DFT results

| Compound | Symmetry | System | Theory | Remark | Result |
|---|---|---|---|---|---|
| rhombohedral SnSi4Ge5 | R3m, No. 160 | -1% biaxial strain in the (0001) plane | DFT (LDA) | doubtful | density of states N(E) averaged over approximately EF ± 0.2 eV 0.074 states/eV per atom |
| rhombohedral GeBi2Te4 | R-3m, No. 166 | - | DFT (LDA) | - | orientationally averaged effective hole mass (harmonic average) 0.050 m₀ |
| InAlPSb | P-4m2 | -3% uniaxial strain along [100], other dimensions held | DFT-PBE | doubtful: so small a gap may close between the k-points | calculated E_gap 0.05 eV |
| cubic Cd4Te3Se | P-43m, No. 215 | +5.4% shear strain between [001] and [110] | HSE06@PBE | - | calculated E_gap 1.16 eV |